We ran r²SCAN on orthorhombic Al3PRu4 (#47) (remark: metallic, and in good metals electrons carry most of the heat) and found that its bulk over shear modulus is 1.84, its longitudinal sound speed is 6.93 km/s, its transverse sound speed is 3.89 km/s, its mean sound speed is 4.33 km/s, its Debye temperature is 549 K and its minimum lattice thermal conductivity is 1.5 W/(m K).
When monoclinic In5Pt2Sc4 (#10) is calculated with r²SCAN, the nearest neighbours (Sc–Pt) is 2.70 Å, the nearest neighbours (Pt–In) is 2.83 Å and the nearest neighbours (In–In) is 2.98 Å.
When tetragonal Al2CrIr2NiV2 (#115) is calculated with r²SCAN, the states at the Fermi level is 0.51 per eV per atom.
We ran r²SCAN on orthorhombic Ag2Te (#59) and found that its mean Bader charge (Ag) is 0.18 e and its mean Bader charge (Te) is -0.36 e.
When tetragonal Co4La (#139) is calculated with r²SCAN, the volume is 16.0 Å³/atom.
When rhombohedral C4NaNi3O12 (#155) is calculated with HSE06, the theoretical band gap is 0.00 eV.
We ran HSE06 on monoclinic CdLiO5Pu (#15) and found that its theoretical least direct gap is 2.81 eV.
When Ti3PN2 (P63/mmc) is calculated with r²SCAN, the theoretical band gap is 0.00 eV.
When triclinic C14H26AuF6N10Ni2O4P (#2) is calculated with r²SCAN+rVV10, the volume is 10.2 Å³/atom.
We ran HSE06 on orthorhombic O2Rb2 (#64) and found that its theoretical band gap is 3.65 eV.
We ran r²SCAN+rVV10 on orthorhombic AgEuTe3Y (#63) and found that its formation energy is -1.39 eV/atom.
We ran r²SCAN on Y4CON2 (I4/mmm) and found that its plasma frequency is 0.80 eV, its rms Fermi velocity is 4.21 ×10⁵ m/s, its resistivity times mean free path is 334 ×10⁻¹⁶ Ω m², its lowest plasma frequency is 0.72 eV, its highest plasma frequency is 0.83 eV and its resistivity times mean free path along best axis is 319 ×10⁻¹⁶ Ω m².
We ran r²SCAN+rVV10 on triclinic C13H18N4S (#2) and found that its nearest neighbours (C–H) is 1.09 Å, its nearest neighbours (N–N) is 1.27 Å, its nearest neighbours (C–N) is 1.36 Å, its nearest neighbours (C–C) is 1.39 Å and its nearest neighbours (C–S) is 1.66 Å.
When tetragonal Au12InPd3 (#123) is calculated with r²SCAN, the electrons per atom (filled shells, Pd 4d) is 9.5, the band centre from the Fermi level (filled shells, Pd 4d) is -2.07 eV, the electrons per atom (filled shells, Au 5d) is 9.7, the band centre from the Fermi level (filled shells, Au 5d) is -4.28 eV, the electrons per atom (filled shells, In 5s) is 1.3 and the band centre from the Fermi level (filled shells, In 5s) is -6.49 eV.
We ran r²SCAN on the 99Ru Mössbauer spectrum of cubic Ru2UZn20 (#227) and found that its isomer shift against Ru metal (Ru) is -0.45 mm/s, its quadrupole coupling (Ru) is -0.55 mm/s and its field gradient Vzz (Ru) is -7.13 ×10²¹ V/m².
We ran r²SCAN+rVV10 on CuNb2S4 (P3m1) and found that its hydrostatic bulk modulus is 63.8 GPa.